DFT results

Fe₂Ac₃LiO₉ [#164] by r2SCAN+U -> shortest Fe–O bond length 1.87 Å, shortest Li–O bond length 2.04 Å, shortest Ac–O bond length 2.74 Å